First-principles data

bare Cu(111), Si atom (bonded to 2 H and 2 N, and to 2 Cu of the surface) of intact adsorbed SiH2(NHtBu)2, coverage 0.67 per nm² | r2SCAN on r2SCAN+rVV10 geometries | atoms-in-molecules (AIM) charge on Si in the ground state 2.52 e | final-state partial charge on Si from Bader analysis, including the charge of the core hole 1.68 e | screening electrons gained by the adsorbate with the core hole (Bader count, which overstates charge transfer) 0.94
1 ML H(fcc)/Ru(0001), Si atom (in a molecule with no bond to the surface; bonded to N and 3 C) of intact adsorbed SiMe3(NEt2), coverage 0.99 per nm² | r2SCAN on r2SCAN+rVV10 geometries (remark: at best metastable, as a reacted form is lower) | atoms-in-molecules (AIM) charge on Si in the ground state 2.87 e
adsorbate-free Si(111) (2×2) surface with adatoms and rest atoms, surface Si atom (bonded to 2 Si, and to O of the adsorbate; 0.3 Å above the adsorbate-free surface's top heavy atom) beside reacted MoO2Cl2 (split into ClMoO2 (on Si) and Cl (on Si)), coverage 0.65 per nm² | r2SCAN on r2SCAN+rVV10 geometries (remark: the real surface's full reconstruction is left out; other products may be lower; less sure, as electrons probably drifted into a level that the hole pulls down) | final-state partial charge on Si from Bader analysis, including the charge of the core hole 0.21 e
hexagonal MoC (space group P-6m2), Si interstitial migration | r2SCAN meta-GGA | net atomic charge of Si from Bader analysis, lowest-energy state 1.85 e | μ(Si) in the lowest-energy state 0 μ_B | relaxation volume in the lowest-energy state 13.5 Å^3 | closest Si-C contact in the lowest-energy structure 1.81 Å | closest Si-Mo contact in the lowest-energy structure 2.32 Å
4H-SiC, interstitial Au atom, 4H polytype, charge -1, on the Si site with 4 C at 1.88 to 1.89 Å, atom: Si with 3 C at 1.86 to 1.98 Å, 1 Au at 2.27 Å and 5 Si at 2.34 to 2.48 Å, part of the defect | r2SCAN meta-GGA | QTAIM atomic charge of Si in the ground state 1.69 e
clean (0001) surface of β-Si3N4, surface Si atom (bonded to H and 3 N; 0.3 Å below the adsorbate-free surface's top heavy atom) beside intact adsorbed SiHMe3, coverage 0.67 per nm² | r2SCAN on r2SCAN+rVV10 geometries (remark: the surface is metastable, as it has a lower form; at best metastable, as a reacted form is lower) | atoms-in-molecules (AIM) charge on Si in the ground state 2.97 e | final-state partial charge on Si from Bader analysis, including the charge of the core hole 2.75 e
TiN(111) covered by 2/3 ML O + 1/3 ML OH, both on the N sites that continue the bulk lattice, Si atom (in SiH3; bonded to 3 H, and to O of the surface) of the adsorbed product of the step O-H* + SiH3(NiPr2) → O-SiH3* + HNiPr2, coverage 1.08 per nm² | r2SCAN on r2SCAN+rVV10 geometries (remark: an idealized termination; the product may have lower forms) | atoms-in-molecules (AIM) charge on Si in the ground state 2.76 e | final-state partial charge on Si from Bader analysis, including the charge of the core hole 2.03 e | screening electrons gained by the adsorbate with the core hole (Bader count, which overstates charge transfer) 0.57
hydrogen-passivated Si0.5Ge0.5(100)-2×1 surface (one H on each dimer atom), surface Si atom (bonded to 3 Ge, and to Mg of the adsorbate; 0.1 Å above the adsorbate-free surface's top heavy atom) beside the adsorbed product of the step Si-H* + MgCp2 → Si-Mg(C5H5)* + CpH, coverage 0.82 per nm² | r2SCAN on r2SCAN+rVV10 geometries (remark: one random arrangement of the alloy; the product may have lower forms) | atoms-in-molecules (AIM) charge on Si in the ground state -0.23 e | final-state partial charge on Si from Bader analysis, including the charge of the core hole -0.89 e
bare In0.5Ga0.5As(110), Si atom (bonded to 2 N and 2 C) of intact adsorbed SiMe2(NMe2)2, coverage 0.69 per nm² | r2SCAN on r2SCAN+rVV10 geometries (remark: the alloy is an ordered stand-in) | atoms-in-molecules (AIM) charge on Si in the ground state 2.92 e | final-state partial charge on Si from Bader analysis, including the charge of the core hole 2.35 e | screening electrons gained by the adsorbate with the core hole (Bader count, which overstates charge transfer) 0.14
amorphous SiO2 capacitor with Ru(0001) electrodes and 1.1 excess O atoms per nm², Si atom (bonded to 3 O at 1.63 to 1.66 Å and 1 Si at 2.51 Å; 1.4 Å from the defect's centre; 4.8 Å into the amorphous SiO2 from the electrode's outer plane) at an O vacancy (3.8 Å into the amorphous SiO2 from the electrode's outer plane) in a stack | r2SCAN meta-GGA (remark: one small model of the interface) | silicon net charge from Bader partitioning of the ground-state density 2.44 e | electron accumulation on the atom upon its core ionization, counted over bands within approx. 1 eV of the Fermi level 0.02
silanol-terminated SiO2 (α-cristobalite, (101) face) with 4.9 single ≡Si–OH sites per nm², Si atom (in C4H12NO3Si; bonded to H, O and N, and to O of the surface) of the adsorbed product of the step O-SiH2(NHtBu)* + O3 → O-SiH(NHtBu)(OOOH)* (earlier: SiH2(NHtBu)2 binds at O-H and loses NHtBu as tBuNH2), coverage 0.61 per nm² | r2SCAN on r2SCAN+rVV10 geometries (remark: the product may have lower forms) | atoms-in-molecules (AIM) charge on Si in the ground state 3.02 e | final-state partial charge on Si from Bader analysis, including the charge of the core hole 2.90 e | screening electrons gained by the adsorbate with the core hole (Bader count, which overstates charge transfer) 0.23
clean hexagonal La2O3(0001), Si atom (bonded to 3 C and Cl) of intact adsorbed SiMe3Cl, coverage 0.83 per nm² | r2SCAN on r2SCAN+rVV10 geometries (remark: at best metastable, as a reacted form is lower; a little less sure, as it converged slowly) | final-state partial charge on Si from Bader analysis, including the charge of the core hole 1.83 e | screening electrons gained by the adsorbate with the core hole (Bader count, which overstates charge transfer) 0.11
AlN(0001) with 75% F coverage relative to the top-layer Al sites, Si atom (bonded to 4 Cl, and to F of the surface) of intact adsorbed SiCl4, coverage 1.00 per nm² | r2SCAN on r2SCAN+rVV10 geometries (remark: the slab has an unscreened polarization field; at best metastable, as a reacted form is lower; a bond of the surface opens) | atoms-in-molecules (AIM) charge on Si in the ground state 2.91 e | final-state partial charge on Si from Bader analysis, including the charge of the core hole 2.30 e | screening electrons gained by the adsorbate with the core hole (Bader count, which overstates charge transfer) 0.28
bare Pd(111), Si atom (in ClSi; bonded to Cl, and to 3 Pd of the surface) of reacted Si2Cl6 (split into Cl3Si (on Pd), 2 × Cl (on Pd) and ClSi (on Pd)), coverage 0.95 per nm² | r2SCAN on r2SCAN+rVV10 geometries (remark: other products may be lower) | atoms-in-molecules (AIM) charge on Si in the ground state 1.88 e | final-state partial charge on Si from Bader analysis, including the charge of the core hole 0.88 e | screening electrons gained by the adsorbate with the core hole (Bader count, which overstates charge transfer) 1.78
clean C54-TiSi2(001), Si atom (in SiH2; bonded to 2 H, and to 2 Si and 2 Ti of the surface) of reacted SiH3Cl (split into SiH3 (on Si and Ti) and Cl (on Ti)), coverage 0.64 per nm² | r2SCAN on r2SCAN+rVV10 geometries (remark: the thin slab distorts; the surface is metastable, as it has a lower form; other products may be lower) | atoms-in-molecules (AIM) charge on Si in the ground state 1.36 e | final-state partial charge on Si from Bader analysis, including the charge of the core hole -0.10 e | screening electrons gained by the adsorbate with the core hole (Bader count, which overstates charge transfer) 1.93
cubic HfN (space group Fm-3m), single additional Si atom, having taken the site of one N, which it pushed off | r2SCAN meta-GGA | QTAIM atomic charge q(Si) -0.70 e | Si site moment, m(Si) 0 μ_B | defect relaxation volume 22.7 Å^3 | minimum Si-N distance 1.71 Å
CoSi2(111) (bare, Si-Co-Si termination), surface Si atom (bonded to 3 Co and 2 Si, and to O of the adsorbate; 0.1 Å below the adsorbate-free surface's top heavy atom; one of 2 alike) beside intact adsorbed RuO4, coverage 0.91 per nm² | r2SCAN on r2SCAN+rVV10 geometries (remark: partly dissociated, with a bond stretched by over 18%; may be in another magnetic state; at best metastable, as a reacted form is lower; a bond of the surface opens) | atoms-in-molecules (AIM) charge on Si in the ground state 1.12 e | final-state partial charge on Si from Bader analysis, including the charge of the core hole 0.41 e
bare Rh(111) surface, Si atom (bonded to 4 Br) of intact adsorbed SiBr4, coverage 1.01 per nm² | r2SCAN on r2SCAN+rVV10 geometries (remark: at best metastable, as a reacted form is lower) | atoms-in-molecules (AIM) charge on Si in the ground state 2.41 e | final-state partial charge on Si from Bader analysis, including the charge of the core hole 1.01 e | screening electrons gained by the adsorbate with the core hole (Bader count, which overstates charge transfer) 1.11
hydroxylated (-111) face of monoclinic-phase HfO2 bearing 2.3 terminal and 2.3 bridging OH groups per square nanometer, Si atom (bonded to 3 H, and to O of the surface) of intact adsorbed SiH3Cl, coverage 0.76 per nm² | r2SCAN on r2SCAN+rVV10 geometries (remark: partly dissociated, with a bond stretched by over 18%; at best metastable, as a reacted form is lower) | atoms-in-molecules (AIM) charge on Si in the ground state 2.76 e | final-state partial charge on Si from Bader analysis, including the charge of the core hole 2.15 e | screening electrons gained by the adsorbate with the core hole (Bader count, which overstates charge transfer) 0.35
tetragonal HfSiO4 (space group I41/amd), substitutional P on the Si site neighboring the Si vacancy, charge -3, atom: Si with 6 O at 1.79 to 1.81 Å, part of the defect | r2SCAN meta-GGA | QTAIM atomic charge of Si in the ground state 3.23 e | change in Si Bader charge relative to the perfect crystal 0.04 e
hydroxylated monoclinic ZrO2(-111), with 2.3 terminal OH, 2.3 bridging OH and 2.3 H2O per nm², Si atom (in SiH3; bonded to 3 H, and to O of the surface) of the adsorbed product of the step O-H* + SiH3(NiPr2) → O-SiH3* + HNiPr2, coverage 0.75 per nm² | r2SCAN on r2SCAN+rVV10 geometries (remark: the product may have lower forms) | atoms-in-molecules (AIM) charge on Si in the ground state 2.79 e | final-state partial charge on Si from Bader analysis, including the charge of the core hole 2.22 e | screening electrons gained by the adsorbate with the core hole (Bader count, which overstates charge transfer) 0.35
single interstitial Si atom in a-Pd80Si20, relaxed from the largest voids, mean over sites | r2SCAN meta-GGA (remark: a learned potential made the glass) | QB(Si), relaxed site 1.19 e | atoms-in-molecules (AIM) volume of Si at its stable site 9.1 Å^3 | on-site magnetic moment of silicon in its relaxed configuration 0 μ_B | first-neighbour distance of the Si atom at its local energy minimum 2.29 Å
p(2×2) asymmetric-dimer reconstruction of clean Ge(100), Si atom (in SiH3; bonded to 3 H, and to Ge of the surface) of reacted SiH3Cl (split into SiH3 (on Ge) and Cl (on Ge)), coverage 0.78 per nm² | r2SCAN on r2SCAN+rVV10 geometries (remark: other products may be lower) | atoms-in-molecules (AIM) charge on Si in the ground state 2.11 e | final-state partial charge on Si from Bader analysis, including the charge of the core hole 1.12 e | screening electrons gained by the adsorbate with the core hole (Bader count, which overstates charge transfer) 0.78
Si on W's site in amorphous Ta40W35Si25, mean over sites | r2SCAN meta-GGA (remark: a learned potential made the glass) | electrons lost by Si according to Bader charge analysis -0.64 e | atoms-in-molecules (AIM) volume of Si 15.5 Å^3 | magnetic moment of the silicon atom, m(Si) 0 μ_B | d_min(Si–X), X = any neighbouring atom 2.44 Å